Calculated properties

formula	symmetry	case	functional	average volume per atom [Å³/atom]
SbGaS$_{3}$	R3c	at 0.5 GPa	MACE-MPA-0 (machine-learned potential)	23
PbZn$_{5}$STe$_{5}$	P3m1	-	PET-MAD-S 1.6 (machine-learned potential)	29